First-principles data

non-crystalline Ga20Ge50S30 (at.%) / r2SCAN+rVV10 (remark: a learned potential made the glass; its conductivities tend to be high) / 300 K min. thermal conductivity (Cahill-Pohl) 0.62 W m⁻¹ K⁻¹ / κ_min (Cahill-Pohl, high-T limit) 0.66 W m⁻¹ K⁻¹ / longitudinal wave velocity 4.38 km/s / transverse sound speed cT 2.54 km/s
non-crystalline (GeO2)0.872(SiO2)0.103(La2O3)0.026 / r2SCAN+rVV10 (remark: a learned potential made the glass) / harmonic specific heat at 100 K 0.218 J/g·K / harmonic specific heat at 150 K 0.315 J/g·K / harmonic specific heat at 200 K 0.391 J/g·K / harmonic specific heat at 250 K 0.452 J/g·K / harmonic specific heat at 300 K 0.500 J/g·K / harmonic specific heat at 400 K 0.569 J/g·K
amorphous C59H41 at 1.718 g/cm³ / r2SCAN+rVV10 (remark: a learned potential made the glass; this method failed its lab check; its conductivities tend to be low) / harmonic (Allen-Feldman) thermal conductivity at 100 K 0.369 W m⁻¹ K⁻¹ / harmonic (Allen-Feldman) thermal conductivity at 150 K 0.563 W m⁻¹ K⁻¹ / harmonic (Allen-Feldman) thermal conductivity at 200 K 0.725 W m⁻¹ K⁻¹ / harmonic (Allen-Feldman) thermal conductivity at 250 K 0.859 W m⁻¹ K⁻¹ / harmonic (Allen-Feldman) thermal conductivity at 400 K 1.14 W m⁻¹ K⁻¹ / harmonic (Allen-Feldman) thermal conductivity at 500 K 1.25 W m⁻¹ K⁻¹
non-crystalline (HfO2)0.866(La2O3)0.07(SiO2)0.064 / r2SCAN+rVV10 (remark: a learned potential made the glass) / density ρ 8.442 g/cm3 / tensile modulus 122.634 GPa / mean cation coordination number 6.227 / average bond length d_avg 2.141 Å / formation energy -3.691 eV per atom
amorphous Zr50Ti30Bi20 oxide / r2SCAN+rVV10 (remark: a learned potential made the glass) / 300 K min. thermal conductivity (Cahill-Pohl) 0.96 W m⁻¹ K⁻¹ / κ_min (Cahill-Pohl, high-T limit) 1.1 W m⁻¹ K⁻¹ / longitudinal wave velocity 5.21 km/s / transverse sound speed cT 2.71 km/s
non-crystalline (SiO2)0.35(TiO2)0.07(TeO2)0.58 / r2SCAN+rVV10 (remark: a learned potential made the glass) / electronic contribution to the dielectric constant 3.66 / ε_static 14.0
non-crystalline 66.7SiO2·23.3Na2O·10K2O / r2SCAN+rVV10 (remark: a learned potential made the glass; the cells have voids) / harmonic specific heat at 500 K 0.981 J/g·K / harmonic specific heat at 600 K 1.03 J/g·K
amorphous B53Si47 oxynitride with 50% N / r2SCAN+rVV10 (remark: a learned potential made the glass) / harmonic specific heat at 100 K 0.231 J/g·K / harmonic specific heat at 150 K 0.388 J/g·K / harmonic specific heat at 200 K 0.533 J/g·K / harmonic specific heat at 250 K 0.663 J/g·K / harmonic specific heat at 300 K 0.777 J/g·K / harmonic specific heat at 400 K 0.960 J/g·K